Calculated properties

| crystal | symmetry | case | theory | remark | result |
|---|---|---|---|---|---|
| β-Si3N4(0001) with 6.0 NH2 and 6.0 NH per nm² | - | one impact of a neutral 25 eV Ar atom, incident along the normal, on a line that passes 1.55 Å from H 0.1 Å above the top and 0.40 Å from H 0.8 Å below the top, slab at 0 K, at the moment of the greatest force on the projectile | RPBE on r2SCAN geometries | not checked against measurements; one trajectory, not a mean | potential energy change ΔE_pot from the resting slab and far-off projectile 11.21 eV |
| amorphous phase of In-Ga-Zn-O with 5:1:3 cation stoichiometry | - | In atom (bonded to 5 O; to 6 O without the defect; 2.74 Å from the defect) at interstitial H (charge +1; as a hydroxyl; nearest metals In at 2.5 Å, In at 2.6 Å, Zn at 2.6 Å, In at 2.7 Å and Zn at 2.7 Å) | HSE06 on r2SCAN geometries | such values missed their lab check, which had only other elements; a learned potential made the glass | indium-115 quadrupolar coupling C_Q 304 MHz |
| BeO | P63mc | wurtzite structure, in tension along [2-1-10], other stresses relaxed | DFT-r2SCAN | - | Be-O bond length (most elongated bond of this type) under a tensile strain of 0% 1.645 Å; Be-O bond length (most elongated bond of this type) under a tensile strain of 1% 1.652 Å; Be-O bond length (most elongated bond of this type) under a tensile strain of 2.5% 1.663 Å; Be-O bond length (most elongated bond of this type) under a tensile strain of 5% 1.682 Å; Be-O bond length (most elongated bond of this type) under a tensile strain of 7.5% 1.703 Å; Be-O bond length (most elongated bond of this type) under a tensile strain of 10% 1.725 Å |
| C dangling bond with three Si neighbors and an added F atom near the polar 4H-SiC/SiO2 interface in model 2 | - | in the 4H-SiC, 1.0 Å away from interface 2 with SiO2, C face (000-1) | HISS | one site in one model; shallow levels aren't counted; a lower structure may be missing | q (stable for all E_F in the 4H-SiC gap) 0.00 e |
| H-transfer step from adsorbed HCOOH to the Pt(111) surface, HCOOH* → COOH* + H* | - | - | rev-vdW-DF2 | - | TS C···H distance (bond cleavage) 1.34 Å; ν_imag of the transition state (magnitude, slab frozen) 332 cm-1; transition-state net Bader charge of the adsorbate 0.08 e; zero-point energy correction to the forward activation energy -0.12 eV |
| single O atom on a freestanding 1H-MoS2 monolayer with one S vacancy in the top surface | - | - | RPBE-D3(0) on r2SCAN+rVV10 geometries | barely checked against measurements | E(host) + E(free atom) − E(host + atom) at the lowest-energy site 6.70 eV; relative energy at the most stable site, ½ O2 reference -3.82 eV; energy of the deepest site relative to adsorption on the pristine sheet -3.29 eV |
| HfO2 (amorphous, 6.7 surface OH per nm²) | - | C atom (bonded to 2 H and 2 F) of intact adsorbed CH2F2, adsorbed at an areal density of 0.84/nm² | r2SCAN ΔSCF on r2SCAN+rVV10 geometries | not checked against measurements; one small patch, and a learned potential made the glass; less sure, as electrons probably drifted into a level that the hole pulls down | E_B(C 1s) − E_B(C 1s, C bonded to 2 H and 2 F in CH2F2 gas) -1.43 eV; C 1s binding energy shift due to final-state effects (reference: C attached to 2 H and 2 F in an isolated CH2F2 molecule) -1.64 eV |
| cubic W | Im-3m | Mo solute atom at the (110) surface, unreconstructed vicinal (5 4 -1) surface, steps along [1-11], terrace width 11.6 Å, one Mo per 8.2 Å of step length, Mo adatom at a terrace site | DFT-PBEsol | - | local magnetic moment on Mo 0.0 μB |
| 4H-CSi | - | Al–Be defect pair (Al_{Si}–Be_{Si}), 4H polytype, charge 0, spin 1/2, on the hexagonal site of Si and the quasi-cubic site of Si, about Cs symmetry, nucleus: Al with 4 C at 1.95 to 2.08 Å, part of the defect, 4.46 Å from the atom with the most spin | DD-PBE0 on HSE06 geometries | the ground state is unsure; may be spin-contaminated; the isotropic part lacks core polarization | ²⁷Al isotropic hyperfine coupling constant 10.0 MHz; ²⁷Al dipolar hyperfine coupling b (A_∥ = a_iso + 2b) -2.94 MHz |
| SiH2Cl2 on Si-terminated TaSi2(10-12) with 15.7 F atoms per nm² preadsorbed | - | 1.53 nm² surface supercell | optB88-vdW//rev-vdW-DF2 | the same calculation in rev-vdW-DF2 missed its lab check on clean surfaces; the surface itself rearranges; the layer rearranges into a lower form than its reference; it may split as it lands; the search may have missed a lower arrangement of the layer; may include a further rebuilding of the surface | energy of adsorption (negative = exothermic) -0.48 eV |
| CF3C(O)CC(CF3)O* → CF2C(O)CC(CF3)O* + F* on η2-CuAl(001) (Al/Cu-terminated, axis convention b < c < a) | - | - | harmonic transition-state theory on r2SCAN+rVV10//rev-vdW-DF2 | the same calculation in rev-vdW-DF2 missed its lab check on barriers | log10 of the rate constant of the forward reaction in s⁻¹ at 200 °C 10.6; log10 of the rate constant of the forward reaction in s⁻¹ at 300 °C 11.0; log10 of the rate constant of the forward reaction in s⁻¹ at 400 °C 11.2; log10 of the reverse reaction rate per site in s⁻¹ at unit coverages and 300 °C -6.5 |
| h-BN | - | N–vacancy defect pair (N_{B}–Va_{B}), at the measured lattice, charge +2, C2v symmetry, atom: one of the defect's two N, with 2 N as neighbours | DFT-r2SCAN | the defect's name may not fit its relaxed structure | N-N-N bond angle 118 deg |
| lanthanum-doped ZrO2, antipolar orthorhombic phase (Pbca), 12.5% of cation sites doped, 3.12% of oxygen sites vacant as compensation | - | polar-phase (111) in-plane lattice, ε_∥ = 0%, this phase in its lowest-energy epitaxial orientation, single quasirandom Zr28La4O62 supercell | r2SCAN+rVV10 | - | mean Bader charge on La atoms 2.15 e; mean Bader charge on Zr atoms 2.68 e; mean Bader charge on O atoms -1.35 e |
| reaction of adsorbed SiH4 with adsorbed Br to give adsorbed SiH3 and HBr on the Si-terminated hexagonal MoSi2(10-11) surface | - | - | r2SCAN+rVV10//rev-vdW-DF2 | not checked against measurements; the surface itself rearranges | reaction energy relative to isolated adsorbed species, without coadsorbate interactions 0.60 eV |
| hexagonal AlCTi2 | P6_3/mmc | vanadium-for-Al substitution | optB86b-vdW on r2SCAN geometries | not checked against measurements | V impurity formation energy, referenced to bulk V and bulk Al 2.10 eV |
| reaction (Cp)* → CHCHCHCHCH* on Al/Ru-terminated RuAl(110) | - | - | harmonic transition-state theory on rev-vdW-DF2 | this method missed its lab check on barriers | log10 of the rate constant of the forward reaction in s⁻¹ at 200 °C 4.3; log10 of the rate constant of the forward reaction in s⁻¹ at 300 °C 5.8; log10 of the rate constant of the forward reaction in s⁻¹ at 400 °C 6.8; lg(k_rev/s⁻¹) at 300 °C 7.3 |